First-principles data

a free-standing (001) film of 4 cation layers cut from antipolar orthorhombic (Pbca) HfO2, indexed on a 10.0 × 5.2 × 5.0 Å cell, bare
functional: r²SCAN+rVV10
remark: not checked against measurements
effective co-ordination number of cation layer 1, counting inwards from each face and averaging the two: 5.4
effective co-ordination number of cation layer 2, counting inwards from each face and averaging the two: 6.6